HISS run on cubic VMnFeSn (F-43m) finished: bulk modulus B0 = 241 GPa